DFT results

| compound | symmetry | method | calculated bandgap energy [eV] |
|---|---|---|---|
| Ca2Ir3Rh | R-3m | PBEsol | 0.00 |